Calculated properties

compound, space group, theory, result
CuBiS2, R-3m, r²SCAN+rVV10, mean Bader basin volume (Bi) 22.1 Å³; mean Bader basin volume (Cu) 25.3 Å³; mean Bader basin volume (S) 29.7 Å³
Re2AgO8, P-1, r²SCAN+rVV10, field gradient Vzz (Ag) -12.5 ×10²¹ V/m²; field gradient's asymmetry (Ag) 0.07; field gradient Vzz (Re) 4.68 ×10²¹ V/m²; field gradient's asymmetry (Re) 0.84; quadrupole coupling size (Re) 220 MHz; highest NQR line (Re) 59.6 MHz
Cu3ScGe2, C2/m, DFT (r2SCAN), field gradient Vzz (Sc) 1.13 ×10²¹ V/m²; field gradient's asymmetry (Sc) 0.13; quadrupole coupling size (Sc) 6.03 MHz; highest NQR line (Sc) 1.29 MHz
AuFe4V, F-43m, DFT (r2SCAN), "sizes of spin moments (with spin-orbit coupling, V) 2.36 μB; sizes of spin moments (with spin-orbit coupling, Fe) 2.73 μB; net spin moment (with spin-orbit coupling) 8.03 μB per formula unit"